{"compound": "ruthenium dioxide", "space_group": "P4_2/mnm", "system": "rutile-type, (110)[001] shear, all other stress components relaxed", "method": "r2SCAN", "remark": "run without spin, though a magnetic state lies lower at the highest stress; past the first instability in r2SCAN", "strain normal to the plane (at 28% shear strain) [%]": 2.2, "strain normal to the plane (at 28.9% shear strain) [%]": 2.7}
{"compound": "boron nitride", "space_group": "P6_3/mmc", "system": "layered hexagonal structure, (10-10)[-12-10] shear, other stresses relaxed", "method": "r²SCAN+rVV10", "remark": "past the first instability in r2SCAN+rVV10", "strain normal to the plane (at 24.5% shear strain) [%]": 3.1, "strain normal to the plane (at 28% shear strain) [%]": 3.8, "strain normal to the plane (at 31.5% shear strain) [%]": 4.7, "strain normal to the plane (at 35% shear strain) [%]": 5.6, "strain normal to the plane (at 38.5% shear strain) [%]": 6.4, "strain normal to the plane (at 42% shear strain) [%]": 7.2}
{"compound": "Sn", "space_group": "I41/amd", "system": "white-tin-type structure, in shear on (110) along [001], other stresses relaxed", "method": "r2SCAN", "remark": "past the first instability in r2SCAN", "strain normal to the plane (at 10.5% shear strain) [%]": 0.5, "strain normal to the plane (at 12.2% shear strain) [%]": 0.6, "strain normal to the plane (at 14% shear strain) [%]": 0.7, "strain normal to the plane (at 17.5% shear strain) [%]": 0.6}
{"compound": "hafnium nitride", "space_group": "Fm-3m", "system": "under (110)[1-10] shear, all other stress components relaxed", "method": "r2SCAN", "strain normal to the plane (at 1.4% shear strain) [%]": 0.0, "strain normal to the plane (at 3.5% shear strain) [%]": 0.2, "strain normal to the plane (at 7% shear strain) [%]": 0.8}
{"compound": "gallium antimonide", "space_group": "F-43m", "system": "sheared along [11-2] on the (111) plane with hydrostatic pressure held at 8 GPa, remaining stresses relaxed, stress and strain referenced to the hydrostatically compressed crystal", "method": "r2SCAN", "strain normal to the plane (at 21% shear strain) [%]": -0.1, "strain normal to the plane (at 24.5% shear strain) [%]": -0.3, "strain normal to the plane (at 28% shear strain) [%]": -0.7}
{"compound": "Rh", "space_group": "Fm-3m", "system": "in shear on (001) along [110], other stresses relaxed", "method": "r2SCAN", "remark": "past the first instability in r2SCAN", "strain normal to the plane (at 14% shear strain) [%]": 3.0, "strain normal to the plane (at 17.5% shear strain) [%]": 4.6, "strain normal to the plane (at 18.6% shear strain) [%]": 5.2, "strain normal to the plane (at 21% shear strain) [%]": 6.7, "strain normal to the plane (at 24.5% shear strain) [%]": 9.1}
{"compound": "SnS2", "space_group": "P-3m1", "system": "1T polytype, in shear on (0001) along [2-1-10], other stresses relaxed", "method": "r²SCAN+rVV10", "remark": "the indices depend on the axes' setting, which may be turned 180° about c from the usual one", "strain normal to the plane (at 8.8% shear strain) [%]": 1.4, "strain normal to the plane (at 10.5% shear strain) [%]": 1.8}
{"compound": "copper(I) iodide", "space_group": "F-43m", "system": "under (111)[1-10] shear, all other stress components relaxed", "method": "r2SCAN", "strain normal to the plane (at 1.4% shear strain) [%]": 0.0, "strain normal to the plane (at 3.5% shear strain) [%]": 0.0, "strain normal to the plane (at 7% shear strain) [%]": 0.0, "strain normal to the plane (at 10.5% shear strain) [%]": -0.1, "strain normal to the plane (at 14% shear strain) [%]": -0.1, "strain normal to the plane (at 17.5% shear strain) [%]": -0.2}